DFT results

Sc substituting for Al in A15 Mo3Al (space group Pm-3n) (1 in 8) was studied in LDA, where its electronic density of states near the Fermi level (within about 0.4 eV) equals 0.477 states/eV per atom.
The neutral Sn vacancy in Sn₃La₄ (space group I4̄3d) (28 atoms per supercell) was studied in HSE06, where its electronic density of states near the Fermi level (within about 0.4 eV) equals 0.671 states/eV per atom.